According to B3LYP-D4/C-PCM, the aqueous-phase oxidation of GaCl2(H2O)-PH2 (a model cluster for GaP) with H2O2 at the Ga-P bond (1 M etchant, +3 explicit H2O, multi-step oxidation) (remark: this method missed its lab check; B3LYP-D4 and ωB97M-V disagree, so the saddle may be misplaced; the metal has fewer neighbors than in many solids, so may react far more easily than its film; the metal may hold too few waters; ωB97M-V's barriers on metals are below measured ones) has a Gibbs free energy rise ΔG (25 °C, between the two barrier-defining points of ωB97M-V) of 68.3 kJ mol⁻¹.

According to ωB97X-D3(BJ), gaseous TeOF3 (name: trifluorooxotellurium) has a max. bond angle F-Te-O of 103 deg.

According to one-shot HSE06 on r2SCAN+rVV10 orbitals and geometries, a free-standing (211) film of 5 cation layers cut from antipolar orthorhombic (Pbca) ZrO2 (indexed on a 10.1 × 5.3 × 5.1 Å cell, at -1.5% biaxial strain, bare) (remark: not checked against measurements) has a specific surface energy (mean of both faces, relative to the equally strained crystal) of 1.06 J/m², a total energy referenced to the zero-strain bulk monoclinic phase (space group P21/c) of 364.4 meV per cation and an excess energy of the equally strained parent bulk over the zero-strain bulk monoclinic polymorph (P21/c) of 71.7 meV per cation.

According to harmonic transition-state theory on r2SCAN+rVV10//rev-vdW-DF2, the reaction Ti(HN(CH3)2)Cp(NH)* → TiCp(NH)* + HN(CH3)2* on N/Ti-terminated TiN(100) (remark: the same calculation in rev-vdW-DF2 missed its lab check on barriers; no saddle, as the path falls straight to the products) has a log₁₀ of the forward rate constant kf (s⁻¹) at 200 °C of 11.9, a log₁₀ of the forward rate constant kf (s⁻¹) at 300 °C of 12.2, a log₁₀ of the forward rate constant kf (s⁻¹) at 400 °C of 12.4 and a log10 of the site-normalized backward rate constant in s⁻¹ at unit coverages, 300 °C of 8.6.

According to r2SCAN+rVV10, wurtzite Ga0.75Sc0.25N with Al on 25% of the cation sites (stress-free, one quasi-random Ga24Sc12Al12N48 cell, uniform polarization reversal through the layered hexagonal structure) (remark: not checked against measurements) has a ferroelectric switching barrier of 222.9 meV per formula unit and a reaction energy of polarization switching, E_final − E_initial, without dopant rearrangement of 2.1 meV per formula unit.

At the r2SCAN+rVV10 level, polar orthorhombic (Pca21) Hf0.5Zr0.5O2 with Si on 3.12% of the cation sites (stress-free, one quasi-random Zr16Hf15SiO64 cell) (remark: not checked against measurements) shows an a lattice parameter of 5.244 angstrom, a cell length b of 5.022 angstrom and a unit-cell parameter c of 5.061 angstrom.

At the LAK on r2SCAN geometries level, an O atom (bonded to 2 In and 2 Zn; 3.02 Å from the defect) at an O vacancy holding one H (charge +1; as H on metal; the missing O was bonded to 1 In and 3 Zn; nearest metals Zn at 1.9 Å, In at 1.9 Å, Zn at 2.1 Å, Zn at 2.6 Å and Zn at 3.3 Å) in a-InZnO (In:Zn = 1:1) (remark: such values missed their lab check; a learned potential made the glass) shows a C_Q (e²qQ/h) of ¹⁷O of 3.42 MHz.

According to a collision-limit estimate on PBE0-D3(BJ), the gas-phase reaction Mo(O)H4 → Mo(O)H3 + H (remark: not checked against measurements; a structure keeps a stray imaginary mode) has a log10(k∞,max/s⁻¹) at 200 °C of -10.4, a log10(k∞,max/s⁻¹) at 300 °C of -5.5 and a log10(k∞,max/s⁻¹) at 400 °C of -2.1.

At the r²SCAN level, B_i migration in Ge (path: the lowest for long-range travel, charge +1) (remark: a rival form or path lies close; it may have changed its form; this method missed its lab check) shows a diffusion barrier with -2% equibiaxial strain applied in the (001) plane (most favourable orientation) of 0.619 eV.

At the HSE06-D3(BJ)//r2SCAN+rVV10 level, the reaction Si2H6 → SiH2(SiH3)* + H* (opening one of the surface's Si-Ge bonds) on hydrogen-passivated Si0.5Ge0.5(100)-(2×1) surface with a single H on every dimer atom (in-plane cell area 1.22 nm²) (remark: not checked against measurements; one random arrangement of the alloy) shows a reaction energy from the separated reactants to the adsorbed products of -0.55 eV.

According to r2SCAN-D4//ωB97X-D3(BJ), the gas-phase dissociative electron attachment e⁻ + SiCl3(NHtBu) → SiCl2(NHtBu)⁻ + Cl (remark: not checked against measurements) has a thermochemical threshold at 0 K of 2.61 eV.

According to rev-vdW-DF2, Al adatom overlayer on Mo(110) (slab cell with a surface area of 1.12 nm²) (remark: not checked against measurements) has an average formation energy per adsorbate at a coverage of 0.9 nm⁻², relative to bulk Al of -0.53 eV, an average formation energy per adsorbate at a coverage of 10.7 nm⁻², relative to bulk Al of -0.89 eV, an average formation energy per adsorbate at a coverage of 12.5 nm⁻², relative to bulk Al of -0.86 eV and an average formation energy per adsorbate at a coverage of 14.3 nm⁻², relative to bulk Al of -0.83 eV.